First-principles data

La2Rh4FeSb3 in #115, fixed La2Rh4FeAs3 cell
functional: PET-OMat-S (machine-learned potential)
bulk elastic modulus: 204 GPa

Ba3Sb2P in #189
functional: SCAN
direction-averaged hole mass mh (harmonic mean): 0.641 m_0

La3SnO2 in #139
functional: MACE-MPA-0 (machine-learned potential)
minimum optical phonon frequency ω_min at the Γ point (imaginary modes negative): 43.91 cm⁻¹

CaMnRuGe2 in #119, uud state
functional: TM
net magnetic moment μ: 0.18 Bohr magnetons per atom

CsEuTe2 in #194
functional: r2SCAN
formation energy from the elements: -1.49 eV atom⁻¹

Rb2PuCl6 in P-3m1
functional: PBEsol
bulk elastic modulus: 14 GPa

SrCaSb4O8 in #8
functional: rev-vdW-DF2
median energy of optical transitions: 6.177 eV

WPdNi2Ge2 in #99
functional: HISS
calculated band gap: 0.00 eV

Ti2Fe2Rh2SiAl in #115
functional: PBEsol
elastic constant C13: 199.4 GPa
elastic constant C33: 270.8 GPa
elastic constant C44: 111.3 GPa
largest local spin magnetic moment μ_spin: 0.501 μ_B
polycrystalline Poisson's ratio ν (Hill average): 0.350
speed of sound (longitudinal, polycrystalline): 6.472 km/s

BaRuO4 in #88
functional: PBEsol
remark: not the ground state
cell volume per atom: 16.4 Å³ per atom

BaCuAg2In in I4mm, -1.5% uniaxial strain along [001]
functional: r2SCAN
lattice constant a: 4.979 Å
cell parameter along the c axis: 9.786 Å
theoretical density: 7.276 g/cm³
mean distance to the closest neighbouring atom: 2.803 Å
minimum first-shell distance around Cu: 2.618 Å
maximum first-shell bond length around copper: 2.667 Å

NaZnSb in #129, (001) biaxial strain, ε = +1.5%
functional: PBEsol
N(E) within ~0.2 eV of EF: 0.142 states/eV per atom
energy relative to the unstrained structure: 2.069 meV atom⁻¹
mean in-plane stress (negative in compression): 1.010 GPa

CrPt in #51, fixed VPt cell
functional: TM
calculated band gap: 0.00 eV

InSbO4 in #63
functional: HSE06
calculated Eg^dir: 2.749 eV
Hill-averaged shear modulus GH: 30.84 GPa
Young's modulus E in the Hill approximation: 80.22 GPa
polycrystalline Poisson's ratio ν (Hill average): 0.300
speed of sound (longitudinal, polycrystalline): 4.371 km/s
aggregate shear-wave velocity VS: 2.335 km/s

CoPt2PdGe4 in #6
functional: LDA
N(E) within ~0.2 eV of EF: 0.342 states/eV per atom

Hf9Cd3CN2 in #164, fixed Ti9Cd3CN2 cell
functional: r2SCAN
N(E) within ~0.4 eV of EF: 0.406 states/eV per atom

kesterite Cu2CdSnSe4
functional: PBEsol
formation energy from the elements: -0.34 eV atom⁻¹

Ba2MgCdAs4 in #119
functional: mBEEF
formation energy from the elements: -0.85 eV atom⁻¹

Tl2PbZn2S4 in #12, fixed Cs2PbZn2S4 cell
functional: PBEsol
effective mass of electrons: 0.27 m_0

C2H8ClNOSi in #2
functional: r2SCAN+D3(BJ)
remark: doubtful
cell volume per atom: 10.5 Å³ per atom

SrHOCl in #186, (11-20) biaxial strain, ε = +2.25%
functional: HSE06
calculated band gap: 6.41 eV

Ti4PbSiC2 in #187
functional: r2SCAN
bulk elastic modulus: 151 GPa

TaRu4NiAl2 in R-3m
functional: SevenNet-l3i5 (machine-learned potential)
remark: without LO-TO splitting
highest optical phonon frequency at Γ: 295 cm⁻¹

ScRhGa in #62, fixed ScRhSi cell
functional: r2SCAN
N(E) within ~0.4 eV of EF: 0.592 states/eV per atom